- SrLiAs in P-6m2, No. 187: PBEsol+D3 formation energy from the elements -0.99 eV per atom